First-principles data

SnGeBi2Sb2S8 [R3m]; rVV10 (remark: doubtful: the cell and its end members may not have kept one structure); SnBiSbS4–GeBiSbS4 mixing energy (R3m endmembers as reference) 1.265 meV/atom